DFT results

GGA-PBEsol gives a Pd-for-Zn substitution in Ti₂ZnN [P6₃/mmc] (1 in 8) a substitution energy of -0.3 eV.
GGA-PBEsol gives Mn2Co3Si [Cmmm] a net magnetic moment of 1.5 μB/atom.